Relaxed structures from a DFT study of Sc on Hf's site next to interstitial H in HfZrO4 (Pc)

They can include metastable forms and reference structures, such as a clean host or a free molecule. Learned potentials proposed many of the starting structures, and made any amorphous part.

A periodic cell (HHf23O96ScZr24, charge +1, net moment 1 μB), relaxed in HSE06:
145
Lattice="-5.2703 -10.0914 5.0721 -5.2277 5.0457 -10.1443 5.2845 -5.0457 -10.1443" pbc="T T T"
Zr -0.084 -1.162 -17.761
O -1.375 -4.867 -16.453
O -1.354 0.162 -16.476
O -0.576 -2.203 -15.932
Hf -2.425 -6.233 -15.203
Hf 0.155 -3.926 -15.165
Hf -2.404 -1.163 -15.204
O -3.78 -0.178 -13.955
O -1.155 0.179 -13.951
O -3.796 -5.226 -13.942
O -1.185 -4.88 -13.926
O -4.516 -7.91 -13.418
O -1.896 -7.226 -13.403
O -4.517 -2.863 -13.403
O 0.75 -2.902 -13.373
O -1.878 -2.191 -13.42
Zr -2.756 -8.915 -12.689
Zr -0.147 -6.27 -12.653
Zr -5.383 -6.232 -12.67
Zr -2.762 -3.869 -12.662
Zr -0.137 -1.185 -12.676
Zr -2.748 1.187 -12.67
Zr 2.452 -3.995 -12.629
O -1.305 -9.815 -11.451
O -3.989 -10.252 -11.429
O 1.25 -5.25 -11.398
O -4.016 -5.231 -11.399
O -1.384 -4.861 -11.395
O 3.874 -4.882 -11.387
O -4.006 -0.188 -11.409
O -1.375 0.175 -11.411
O -3.306 -7.904 -10.86
O -5.95 -7.248 -10.862
O -3.328 -2.861 -10.865
O 1.943 -2.875 -10.857
O -5.959 -2.193 -10.867
O -0.695 -2.194 -10.862
O -3.314 2.175 -10.855
O -0.673 -7.208 -10.83
Sc -2.351 -11.074 -10.223
Hf -2.425 -1.19 -10.153
Hf -5.037 -8.918 -10.137
Hf 0.219 -8.913 -10.14
Hf -2.429 -6.217 -10.131
Hf 2.842 -6.24 -10.112
Hf -5.067 -3.874 -10.138
Hf 0.197 -3.869 -10.13
Hf -5.056 1.168 -10.144
O -1.152 -9.907 -8.87
O -3.814 -5.223 -8.875
O 1.453 -5.223 -8.873
O -6.449 -4.864 -8.882
O -1.182 -4.855 -8.868
O 4.081 -4.857 -8.873
O -3.806 -0.195 -8.89
O -6.423 0.18 -8.861
O -1.181 0.18 -8.886
O -3.779 -10.302 -8.845
O -4.531 -7.917 -8.339
O 0.741 -7.904 -8.322
O -7.172 -7.215 -8.335
O -1.904 -7.209 -8.324
O 3.374 -7.218 -8.321
O -4.546 -2.868 -8.334
O 0.718 -2.867 -8.331
O -7.178 -2.173 -8.322
O -1.913 -2.169 -8.329
O -4.511 2.174 -8.316
O -1.995 -12.222 -8.24
H -2.756 -11.648 -8.056
Zr -2.744 1.154 -7.687
Zr -0.081 -11.222 -7.574
Zr -2.76 -8.89 -7.598
Zr 2.505 -8.895 -7.594
Zr -5.398 -6.225 -7.608
Zr -0.133 -6.221 -7.6
Zr -8.038 -3.867 -7.612
Zr -2.77 -3.864 -7.603
Zr 2.495 -3.867 -7.595
Zr -5.395 -1.189 -7.587
Zr -0.133 -1.187 -7.603
O -4.012 -10.295 -6.326
O 1.242 -10.255 -6.318
O -1.392 -9.91 -6.332
O -9.283 -5.227 -6.343
O -4.022 -5.23 -6.331
O 1.239 -5.228 -6.328
O -6.654 -4.852 -6.348
O -1.393 -4.849 -6.324
O -4.024 -0.133 -6.329
O -1.428 0.21 -6.331
O -0.693 -12.267 -5.782
O -3.33 -7.904 -5.791
O 1.957 -7.898 -5.779
O -5.96 -7.238 -5.81
O -0.697 -7.227 -5.787
O -8.596 -2.852 -5.81
O 1.917 -2.855 -5.794
O -3.345 -2.845 -5.801
O -5.958 -2.179 -5.774
O -0.706 -2.17 -5.782
O -3.354 2.275 -5.804
Hf 0.183 -13.955 -5.072
Hf -2.435 -11.274 -5.054
Hf -5.058 -8.916 -5.075
Hf -7.692 -6.221 -5.085
Hf -2.439 -6.216 -5.066
Hf -5.072 -3.878 -5.069
Hf 0.188 -3.868 -5.068
Hf -2.445 -1.182 -5.079
Hf 0.186 -8.9 -5.05
O -3.822 -10.271 -3.801
O -1.193 -9.908 -3.802
O -9.079 -5.231 -3.822
O -3.819 -5.226 -3.804
O -6.455 -4.881 -3.828
O -1.191 -4.862 -3.798
O -3.86 -0.226 -3.806
O -1.242 0.224 -3.793
O -1.924 -12.267 -3.253
O -4.551 -7.914 -3.267
O -7.172 -7.227 -3.284
O -1.922 -7.221 -3.262
O 0.703 -2.869 -3.257
O -1.929 -2.162 -3.261
O -4.557 -2.891 -3.247
Zr -2.787 -8.905 -2.527
Zr -5.412 -6.225 -2.529
Zr -0.155 -6.226 -2.526
Zr -2.776 -3.868 -2.528
Zr -0.155 -1.182 -2.536
O -4.055 -10.266 -1.262
O -1.419 -9.913 -1.259
O -1.398 -4.856 -1.251
O -4.016 -5.247 -1.25
O -3.371 -7.895 -0.711
O -6.044 -7.24 -0.732
O -3.334 -2.862 -0.716
O -0.707 -2.189 -0.713
Hf -2.464 -11.265 0.003
Hf -5.106 -8.896 -0.009
Hf -2.451 -6.219 0.007
O -3.863 -10.261 1.259
O -3.817 -5.214 1.282
O -4.629 -7.894 1.806

A periodic cell (HHf23O96ScZr24), relaxed in HSE06:
145
Lattice="-5.2703 -10.0914 5.0721 -5.2277 5.0457 -10.1443 5.2845 -5.0457 -10.1443" pbc="T T T"
Zr -0.104 -1.167 -17.735
O -1.364 -4.864 -16.478
O -1.365 0.172 -16.491
O -0.67 -2.19 -15.929
Hf -2.404 -6.224 -15.215
Hf 0.217 -3.872 -15.207
Hf -2.398 -1.159 -15.212
O -3.803 -5.222 -13.96
O -1.17 -4.872 -13.95
O -3.798 -0.183 -13.949
O -1.182 0.149 -13.927
O -4.525 -7.896 -13.415
O -1.896 -7.222 -13.405
O -4.529 -2.877 -13.407
O 0.724 -2.888 -13.389
O -1.898 -2.197 -13.404
Zr -5.375 -6.177 -12.784
Zr -0.124 -6.231 -12.676
Zr -2.751 -3.861 -12.67
Zr 2.5 -3.866 -12.676
Zr -0.129 -1.187 -12.667
Zr -2.739 1.176 -12.677
Zr -2.771 -8.899 -12.639
O -3.955 -10.339 -11.409
O -1.359 -9.895 -11.401
O -4.047 -5.262 -11.403
O 1.246 -5.232 -11.401
O -1.388 -4.868 -11.404
O 3.875 -4.859 -11.403
O -4.004 -0.191 -11.401
O -1.378 0.184 -11.389
O -3.322 -7.902 -10.852
O -0.675 -7.235 -10.861
O -3.321 -2.871 -10.861
O 1.94 -2.86 -10.854
O -5.953 -2.196 -10.873
O -0.697 -2.195 -10.854
O -3.318 2.187 -10.859
O -5.866 -7.209 -10.783
H -5.102 -6.734 -10.43
Hf -2.425 -11.266 -10.144
Sc -5.004 -9.071 -10.079
Hf 0.206 -8.926 -10.138
Hf -2.402 -6.246 -10.137
Hf 2.83 -6.224 -10.14
Hf -5.062 -3.861 -10.138
Hf 0.203 -3.873 -10.137
Hf -2.427 -1.178 -10.133
Hf -5.047 1.177 -10.136
O -1.181 -9.916 -8.879
O -3.813 -5.248 -8.888
O 1.449 -5.234 -8.876
O -6.435 -4.877 -8.886
O -1.175 -4.865 -8.874
O 4.073 -4.856 -8.882
O -3.807 -0.183 -8.872
O -6.432 0.176 -8.878
O -1.181 0.176 -8.869
O -3.802 -10.317 -8.847
O -1.901 -12.279 -8.325
O -4.533 -7.921 -8.289
O 0.722 -7.918 -8.329
O -7.183 -7.209 -8.316
O -1.894 -7.223 -8.329
O 3.353 -7.222 -8.34
O -4.538 -2.876 -8.34
O 0.727 -2.871 -8.33
O -7.16 -2.179 -8.338
O -1.91 -2.182 -8.327
O -4.536 2.177 -8.326
Zr -0.144 -11.268 -7.597
Zr -2.788 -8.903 -7.607
Zr 2.496 -8.904 -7.604
Zr -5.399 -6.254 -7.581
Zr -0.132 -6.224 -7.602
Zr -8.02 -3.852 -7.59
Zr -2.771 -3.877 -7.607
Zr 2.501 -3.877 -7.607
Zr -5.391 -1.181 -7.602
Zr -0.141 -1.187 -7.599
Zr -2.769 1.185 -7.592
O -4.025 -10.281 -6.313
O 1.237 -10.269 -6.335
O -1.399 -9.903 -6.34
O -9.281 -5.23 -6.329
O -4.022 -5.233 -6.331
O 1.238 -5.213 -6.333
O -6.655 -4.859 -6.326
O -1.394 -4.857 -6.334
O -4.026 -0.193 -6.329
O -1.4 0.179 -6.327
O -0.705 -12.262 -5.767
O -3.328 -7.908 -5.771
O 1.925 -7.891 -5.799
O -5.964 -7.23 -5.767
O -0.702 -7.218 -5.79
O -8.593 -2.851 -5.798
O -3.333 -2.862 -5.796
O 1.978 -2.849 -5.786
O -5.965 -2.193 -5.796
O -0.691 -2.188 -5.786
O -3.319 2.159 -5.763
Hf 0.186 -13.961 -5.07
Hf -2.455 -11.257 -5.074
Hf -5.07 -8.917 -5.057
Hf 0.193 -8.893 -5.094
Hf -7.706 -6.215 -5.058
Hf -2.443 -6.216 -5.068
Hf -5.072 -3.875 -5.066
Hf 0.195 -3.87 -5.066
Hf -2.443 -1.18 -5.068
O -3.821 -10.273 -3.787
O -1.205 -9.881 -3.834
O -9.087 -5.208 -3.803
O -3.822 -5.226 -3.804
O -6.453 -4.865 -3.803
O -1.189 -4.86 -3.81
O -3.823 -0.192 -3.803
O -1.195 0.174 -3.801
O -7.186 -7.218 -3.251
O -1.928 -7.211 -3.253
O -4.55 -2.873 -3.263
O 0.713 -2.863 -3.271
O -1.922 -2.18 -3.26
O -1.91 -12.25 -3.23
O -4.556 -7.917 -3.248
Zr -2.788 -8.897 -2.519
Zr -5.414 -6.218 -2.534
Zr -0.15 -6.225 -2.535
Zr -2.779 -3.865 -2.528
Zr -0.158 -1.188 -2.522
O -1.423 -9.944 -1.273
O -4.027 -5.239 -1.259
O -1.401 -4.861 -1.261
O -4.055 -10.269 -1.242
O -3.346 -7.91 -0.705
O -5.976 -7.23 -0.723
O -3.343 -2.863 -0.72
O -0.719 -2.19 -0.722
Hf -2.517 -11.229 0.035
Hf -5.102 -8.903 0.013
Hf -2.454 -6.217 0.002
O -3.845 -10.258 1.28
O -3.832 -5.226 1.268
O -4.568 -7.912 1.818

A periodic cell (HHf23O96ScZr24, charge -2), relaxed in HSE06:
145
Lattice="-5.2703 -10.0914 5.0721 -5.2277 5.0457 -10.1443 5.2845 -5.0457 -10.1443" pbc="T T T"
Zr -0.102 -1.174 -17.715
O -1.368 -4.864 -16.465
O -1.428 0.024 -16.501
O -0.679 -2.231 -15.912
Hf -2.409 -6.232 -15.209
Hf 0.218 -3.88 -15.203
Hf -2.429 -1.188 -15.193
O -3.781 -5.21 -13.971
O -1.157 -4.871 -13.936
O -3.823 -0.204 -13.926
O -1.207 0.192 -13.946
O -4.48 -7.887 -13.487
O -1.884 -7.221 -13.398
O -4.523 -2.872 -13.408
O 0.729 -2.872 -13.408
O -1.894 -2.189 -13.383
Zr -2.777 -8.907 -12.659
Zr -5.407 -6.266 -12.719
Zr -0.121 -6.229 -12.661
Zr -2.755 -3.879 -12.664
Zr 2.5 -3.851 -12.674
Zr -0.128 -1.158 -12.701
Zr -2.765 1.151 -12.663
O -3.993 -10.28 -11.413
O -1.376 -9.893 -11.404
O -4.019 -5.256 -11.422
O 1.243 -5.222 -11.377
O -1.384 -4.861 -11.39
O 3.869 -4.86 -11.401
O -4.01 -0.19 -11.39
O -1.383 0.176 -11.399
O -6.224 -7.561 -11.3
O -3.365 -7.855 -10.884
O -0.698 -7.233 -10.86
O -3.329 -2.866 -10.862
O 1.928 -2.835 -10.904
O -5.946 -2.206 -10.844
O -0.681 -2.187 -10.844
O -3.31 2.177 -10.834
Hf -2.448 -11.248 -10.152
Sc -5.049 -8.887 -10.109
Hf 0.207 -8.907 -10.142
Hf -7.522 -6.259 -10.064
Hf -2.428 -6.224 -10.139
Hf 2.833 -6.194 -10.101
Hf -5.055 -3.912 -10.131
Hf 0.241 -3.852 -10.095
Hf -2.419 -1.188 -10.136
Hf -5.051 1.192 -10.131
H -5.573 -6.4 -9.627
O -3.812 -10.297 -8.873
O -1.184 -9.901 -8.893
O -3.76 -5.164 -8.871
O -1.143 -4.852 -8.858
O 4.131 -4.866 -8.864
O -3.797 -0.182 -8.87
O -6.424 0.191 -8.874
O -1.172 0.189 -8.877
O 1.504 -5.184 -8.832
O -6.541 -4.644 -8.81
O -1.914 -12.261 -8.344
O 0.727 -7.895 -8.342
O -1.899 -7.203 -8.332
O 3.363 -7.246 -8.348
O -4.53 -2.851 -8.325
O 0.757 -2.843 -8.291
O -1.897 -2.169 -8.333
O -7.201 -2.099 -8.282
O -4.533 2.168 -8.318
O -4.521 -7.953 -8.231
O -7.221 -7.19 -8.235
Zr -5.407 -6.208 -7.686
Zr -0.141 -11.266 -7.626
Zr -2.787 -8.892 -7.623
Zr 2.5 -8.91 -7.604
Zr -0.099 -6.193 -7.591
Zr -8.05 -3.852 -7.607
Zr -2.75 -3.845 -7.581
Zr -5.398 -1.186 -7.598
Zr -0.119 -1.166 -7.603
Zr -2.766 1.184 -7.604
Zr 2.61 -3.736 -7.451
O -1.376 -9.886 -6.353
O -4.031 -10.267 -6.344
O 1.233 -10.277 -6.346
O -9.28 -5.227 -6.342
O -4.013 -5.238 -6.344
O 1.213 -5.191 -6.294
O -6.648 -4.856 -6.318
O -1.396 -4.854 -6.317
O -4.015 -0.192 -6.323
O -1.392 0.188 -6.33
O -0.701 -12.282 -5.857
O 1.913 -7.902 -5.81
O -5.949 -7.23 -5.774
O -0.691 -7.216 -5.779
O -8.587 -2.85 -5.796
O -3.335 -2.859 -5.777
O -5.949 -2.19 -5.777
O -0.722 -2.184 -5.793
O -3.327 2.18 -5.787
O -3.298 -7.927 -5.748
O 1.872 -2.825 -5.685
Hf 0.185 -13.961 -5.08
Hf -2.446 -11.241 -5.132
Hf -5.065 -8.9 -5.077
Hf 0.189 -8.915 -5.079
Hf -7.676 -6.221 -5.074
Hf -2.444 -6.225 -5.068
Hf -5.074 -3.894 -5.077
Hf -2.441 -1.169 -5.067
Hf 0.163 -3.863 -5.043
O -3.81 -10.267 -3.824
O -1.195 -9.902 -3.813
O -9.058 -5.222 -3.814
O -3.823 -5.229 -3.804
O -6.441 -4.869 -3.795
O -1.213 -4.872 -3.786
O -3.817 -0.19 -3.785
O -1.198 0.186 -3.807
O -1.918 -12.273 -3.445
O -7.174 -7.22 -3.252
O -4.551 -2.875 -3.253
O -1.922 -2.179 -3.27
O -4.543 -7.92 -3.249
O -1.925 -7.223 -3.244
O 0.672 -2.907 -3.203
Zr -2.779 -8.927 -2.526
Zr -5.409 -6.232 -2.521
Zr -0.161 -6.24 -2.518
Zr -2.784 -3.859 -2.523
Zr -0.15 -1.183 -2.537
O -4.029 -10.254 -1.29
O -1.366 -9.95 -1.25
O -4.034 -5.223 -1.258
O -1.411 -4.865 -1.247
O -3.336 -7.902 -0.718
O -5.971 -7.232 -0.72
O -3.346 -2.837 -0.721
O -0.714 -2.181 -0.715
Hf -5.071 -8.936 -0.01
Hf -2.447 -6.225 0.018
O -3.855 -10.303 1.245
O -3.837 -5.205 1.256
O -4.566 -7.909 1.78

A periodic cell (HHf23O96ScZr24, charge +1, net moment 1 μB), relaxed in DD-r2SCAN (20.5% exact exchange):
145
Lattice="-5.2573 -10.0683 5.0593 -5.2122 5.0342 -10.1186 5.2723 -5.0342 -10.1186" pbc="T T T"
Zr -0.081 -1.158 -17.718
O -1.362 -4.853 -16.413
O -1.338 0.167 -16.436
O -3.258 -2.851 -15.871
O -0.574 -2.192 -15.879
Hf -2.416 -6.218 -15.166
Hf -2.393 -1.161 -15.17
Hf 0.153 -3.918 -15.13
O -3.791 -5.222 -13.911
O -1.186 -4.862 -13.896
O -3.775 -0.186 -13.924
O -1.157 0.187 -13.92
O -4.509 -7.904 -13.376
O -1.896 -7.198 -13.359
O -4.511 -2.869 -13.36
O -1.878 -2.176 -13.378
O 0.746 -2.902 -13.334
Zr -2.744 -8.898 -12.66
Zr -0.142 -6.254 -12.623
Zr -5.364 -6.217 -12.64
Zr 2.451 -3.986 -12.6
Zr -2.751 -3.862 -12.633
Zr -0.133 -1.179 -12.647
Zr -2.736 1.183 -12.641
O -3.966 -10.238 -11.401
O -1.288 -9.786 -11.422
O -3.993 -5.224 -11.372
O 1.258 -5.243 -11.37
O 3.876 -4.866 -11.362
O -1.369 -4.846 -11.369
O -3.983 -0.192 -11.381
O -1.359 0.179 -11.384
O -3.291 -7.892 -10.821
O -5.928 -7.228 -10.822
O -0.664 -7.186 -10.79
O -3.312 -2.859 -10.826
O 1.945 -2.872 -10.821
O -5.935 -2.183 -10.829
O -0.686 -2.185 -10.825
O -3.298 2.165 -10.814
Sc -2.337 -11.045 -10.195
Hf -5.021 -8.902 -10.114
Hf 0.223 -8.893 -10.116
Hf -2.421 -6.2 -10.108
Hf 2.836 -6.222 -10.089
Hf -5.051 -3.867 -10.115
Hf 0.199 -3.862 -10.108
Hf -2.416 -1.186 -10.13
Hf -5.04 1.163 -10.12
O -1.153 -9.875 -8.85
O -3.809 -5.218 -8.857
O 1.444 -5.218 -8.856
O -6.437 -4.845 -8.864
O -1.184 -4.836 -8.851
O 4.064 -4.838 -8.856
O -3.801 -0.203 -8.872
O -1.181 0.186 -8.87
O -3.774 -10.283 -8.829
O -6.41 0.188 -8.843
O -4.525 -7.91 -8.308
O 0.733 -7.897 -8.291
O -7.159 -7.187 -8.304
O -1.906 -7.18 -8.294
O 3.358 -7.19 -8.291
O -4.539 -2.873 -8.304
O 0.711 -2.871 -8.302
O -7.163 -2.156 -8.292
O -1.913 -2.152 -8.299
O -4.505 2.157 -8.284
O -1.989 -12.188 -8.217
H -2.748 -11.619 -8.031
Zr -2.733 1.149 -7.674
Zr -0.076 -11.197 -7.557
Zr -2.749 -8.869 -7.58
Zr 2.501 -8.876 -7.577
Zr -5.38 -6.209 -7.592
Zr -0.13 -6.205 -7.584
Zr -8.012 -3.859 -7.596
Zr -2.759 -3.856 -7.587
Zr 2.492 -3.859 -7.578
Zr -5.377 -1.185 -7.57
Zr -0.129 -1.182 -7.585
O -3.99 -10.275 -6.313
O 1.248 -10.237 -6.304
O -1.378 -9.884 -6.317
O -9.247 -5.22 -6.329
O -4.001 -5.221 -6.317
O 1.247 -5.22 -6.314
O -6.625 -4.837 -6.333
O -1.378 -4.833 -6.31
O -4.004 -0.132 -6.314
O -1.415 0.216 -6.317
O -0.686 -12.236 -5.757
O -3.315 -7.89 -5.765
O -5.939 -7.217 -5.783
O -0.69 -7.206 -5.762
O -8.567 -2.85 -5.783
O 1.917 -2.852 -5.769
O -3.332 -2.841 -5.776
O -0.699 -2.16 -5.755
O -3.336 2.263 -5.776
O -5.936 -2.169 -5.747
Hf 0.184 -13.927 -5.062
Hf -5.042 -8.897 -5.065
Hf -7.67 -6.204 -5.074
Hf -2.431 -6.199 -5.055
Hf -5.057 -3.872 -5.058
Hf 0.19 -3.862 -5.057
Hf -2.438 -1.176 -5.069
Hf -2.428 -11.245 -5.042
Hf 0.186 -8.883 -5.04
O -3.818 -10.255 -3.796
O -1.196 -9.878 -3.796
O -9.062 -5.226 -3.818
O -3.815 -5.22 -3.8
O -6.444 -4.861 -3.822
O -1.194 -4.842 -3.794
O -3.855 -0.23 -3.801
O -1.244 0.232 -3.791
O -4.545 -7.907 -3.25
O -7.16 -7.199 -3.265
O -1.925 -12.228 -3.236
O -1.923 -7.192 -3.245
O -4.551 -2.895 -3.23
O 0.694 -2.874 -3.24
O -1.931 -2.145 -3.244
Zr -2.776 -8.886 -2.523
Zr -5.393 -6.209 -2.524
Zr -0.151 -6.21 -2.524
Zr -2.766 -3.861 -2.525
Zr -0.151 -1.178 -2.533
O -4.034 -10.245 -1.26
O -1.405 -9.887 -1.257
O -3.993 -5.237 -1.249
O -1.384 -4.84 -1.25
O -3.353 -7.882 -0.696
O -6.015 -7.214 -0.718
O -3.32 -2.859 -0.703
O -0.7 -2.18 -0.7
Hf -2.457 -11.237 0.001
Hf -5.091 -8.875 -0.011
Hf -2.442 -6.202 0.004
O -3.859 -10.245 1.251
O -3.812 -5.209 1.273
O -4.621 -7.888 1.812

A periodic cell (HHf23O96ScZr24), relaxed in DD-r2SCAN (20.5% exact exchange):
145
Lattice="-5.2573 -10.0683 5.0593 -5.2122 5.0342 -10.1186 5.2723 -5.0342 -10.1186" pbc="T T T"
Zr -0.1 -1.163 -17.693
O -1.348 -4.849 -16.437
O -1.35 0.176 -16.45
O -0.662 -2.181 -15.876
Hf -2.395 -6.207 -15.178
Hf 0.218 -3.866 -15.17
Hf -2.389 -1.155 -15.175
O -3.797 -5.217 -13.93
O -1.172 -4.853 -13.919
O -3.793 -0.191 -13.919
O -1.185 0.155 -13.896
O -4.519 -7.889 -13.371
O -1.896 -7.194 -13.361
O -4.523 -2.882 -13.362
O -1.899 -2.181 -13.36
O 0.717 -2.893 -13.345
Zr -5.358 -6.164 -12.75
Zr -2.76 -8.881 -12.609
Zr -0.12 -6.216 -12.646
Zr -2.74 -3.854 -12.64
Zr 2.497 -3.859 -12.646
Zr -0.125 -1.183 -12.637
Zr -2.728 1.171 -12.648
O -3.934 -10.32 -11.383
O -1.345 -9.869 -11.373
O -4.023 -5.253 -11.377
O 1.254 -5.224 -11.373
O -1.372 -4.853 -11.376
O 3.876 -4.844 -11.375
O -3.983 -0.194 -11.374
O -1.364 0.188 -11.361
O -3.309 -7.888 -10.812
O -0.668 -7.215 -10.821
O -3.306 -2.869 -10.821
O 1.941 -2.857 -10.814
O -5.932 -2.187 -10.834
O -0.689 -2.185 -10.814
O -3.303 2.178 -10.819
O -5.848 -7.19 -10.745
H -5.087 -6.722 -10.389
Hf -2.417 -11.239 -10.119
Sc -4.991 -9.052 -10.059
Hf 0.207 -8.908 -10.114
Hf -2.394 -6.228 -10.114
Hf 2.824 -6.207 -10.117
Hf -5.047 -3.855 -10.114
Hf 0.204 -3.866 -10.113
Hf -2.419 -1.173 -10.109
Hf -5.032 1.172 -10.112
O -1.184 -9.886 -8.861
O -3.812 -5.246 -8.871
O 1.438 -5.229 -8.858
O -6.425 -4.858 -8.867
O -1.179 -4.846 -8.856
O 4.056 -4.838 -8.864
O -3.803 -0.19 -8.854
O -6.421 0.183 -8.86
O -1.184 0.183 -8.851
O -3.797 -10.301 -8.83
O -1.901 -12.24 -8.294
O -4.529 -7.915 -8.258
O 0.713 -7.912 -8.298
O -7.17 -7.181 -8.285
O -1.896 -7.195 -8.299
O 3.338 -7.194 -8.31
O -4.532 -2.882 -8.31
O 0.718 -2.876 -8.299
O -7.147 -2.162 -8.307
O -1.912 -2.166 -8.296
O -4.53 2.16 -8.296
Zr -0.14 -11.241 -7.579
Zr -2.778 -8.885 -7.59
Zr 2.492 -8.885 -7.587
Zr -5.382 -6.238 -7.562
Zr -0.129 -6.209 -7.585
Zr -2.761 -3.869 -7.59
Zr 2.497 -3.869 -7.59
Zr -7.996 -3.845 -7.573
Zr -5.374 -1.177 -7.585
Zr -0.138 -1.182 -7.582
Zr -2.759 1.181 -7.575
O -4.005 -10.261 -6.299
O 1.244 -10.25 -6.32
O -1.385 -9.876 -6.324
O -9.246 -5.222 -6.315
O -4.001 -5.225 -6.316
O 1.244 -5.206 -6.317
O -6.627 -4.844 -6.31
O -1.38 -4.842 -6.319
O -4.006 -0.196 -6.314
O -1.386 0.183 -6.312
O 1.925 -7.878 -5.772
O -0.695 -7.197 -5.762
O -3.319 -2.859 -5.77
O -8.565 -2.849 -5.772
O 1.976 -2.847 -5.758
O -5.943 -2.184 -5.769
O -0.684 -2.178 -5.759
O -0.697 -12.229 -5.739
O -3.314 -7.894 -5.744
O -5.943 -7.209 -5.739
O -3.305 2.15 -5.736
Hf 0.186 -13.932 -5.059
Hf -2.447 -11.229 -5.063
Hf 0.193 -8.876 -5.082
Hf -2.436 -6.2 -5.057
Hf -5.058 -3.868 -5.054
Hf 0.194 -3.863 -5.055
Hf -2.436 -1.175 -5.057
Hf -5.055 -8.899 -5.046
Hf -7.685 -6.198 -5.047
O -3.818 -10.256 -3.783
O -1.208 -9.852 -3.826
O -9.07 -5.204 -3.799
O -3.82 -5.222 -3.799
O -6.443 -4.846 -3.796
O -1.193 -4.842 -3.804
O -3.82 -0.199 -3.798
O -1.199 0.181 -3.796
O 0.704 -2.869 -3.253
O -1.913 -12.211 -3.212
O -4.551 -7.911 -3.23
O -7.174 -7.19 -3.233
O -1.931 -7.184 -3.236
O -4.545 -2.877 -3.245
O -1.924 -2.163 -3.242
Zr -2.779 -8.878 -2.515
Zr -5.398 -6.202 -2.529
Zr -0.148 -6.21 -2.531
Zr -2.77 -3.858 -2.524
Zr -0.156 -1.184 -2.518
O -1.408 -9.917 -1.269
O -4.008 -5.231 -1.257
O -1.388 -4.846 -1.259
O -4.035 -10.249 -1.241
O -3.332 -7.897 -0.691
O -5.955 -7.209 -0.709
O -3.33 -2.861 -0.706
O -0.713 -2.18 -0.708
Hf -2.511 -11.202 0.032
Hf -5.089 -8.885 0.01
Hf -2.448 -6.2 0.001
O -3.843 -10.243 1.272
O -3.83 -5.222 1.26
O -4.563 -7.905 1.823
